α-Ca(BH4)2 (Fddd)
functional: DFT (r2SCAN)
electric field gradient Vzz at Ca: -0.78 ×10²¹ V/m²
calcium electric field gradient (EFG) asymmetry parameter: 0.54
magnitude of e²qQ/h at the Ca site: 0.773 MHz
highest pure quadrupole resonance frequency of calcium: 0.161 MHz
electric field gradient Vzz at B: -0.24 ×10²¹ V/m²
boron electric field gradient (EFG) asymmetry parameter: 0.82

pyrochlore Am2Hf2O7
functional: hybrid DFT (HSE06)
calculated energy gap: 2.97 eV